Q: What does r2SCAN give for PbSiO4 in I41/amd?
A: The mass density is 7.13 g/cm^3, the E_compound − E_competing phases is 131 meV/atom and the cohesive energy Ec is 5.00 eV atom⁻¹.